Calculated properties

Crystal, Space group, Case, Theory, Remark, Result
ordered In0.8Al0.2P, I-4m2, "(1 0 0)-oriented surface, 8.2 Å thick layer", HSE06 hybrid DFT, -, surface energy 0.7 J/m2
MgHf4InN2, P-6m2, "neutral Hf-on-In antisite, 32-atom cell, from the pure elements", r2SCAN+rVV10, doubtful: it includes the strain energy of another functional's geometry, defect formation energy 0.8 eV